Simulation summary

Formula	Symmetry	Theory	Average electron effective mass [mₑ]
GeSnO3	Amm2	PBE	0.36